Simulation summary

Na2Li2PtO4 (C2/m)
functional: DFT-r2SCAN
mean Na-site bond distance (CN = 8): 2.576 Å